DFT results

Crystal; Symmetry; Method; Remark; Energy of formation [eV/atom]
K6O2ClBr; Cmmm, No. 65; hybrid DFT (HSE06); -; -1.40
SrTl2As2; R-3m; DFT (PBEsol); -; -0.40
Re3S4Se2; P3m1; LAK; doubtful: it includes the strain energy of another functional's geometry; -0.23
MoGa intermetallic; R-3m, No. 166; MACE-MPA-0 (machine-learned potential); -; 0.05
ordered Ge0.25Si0.75; P-4m2, No. 115; DFT (r2SCAN); -; 0.01
ordered TiIn0.5Ga0.5; P4/mmm, No. 123; RPA@r²SCAN; -; -0.37
In2AlSe4 (indium aluminum selenide); I-4, No. 82; MS-B86bl; -; -0.54
Ba3Mg2Cu2Sb4 (barium magnesium copper antimonide); P-3m1, No. 164; SevenNet-l3i5+D3(BJ) (machine-learned potential); -; -0.71